Simulation summary

Q: What does DFT-PBEsol give for the (001) surface of Pt2SnSi (P21/m)?
A: The surface energy σ is 0.86 J/m2.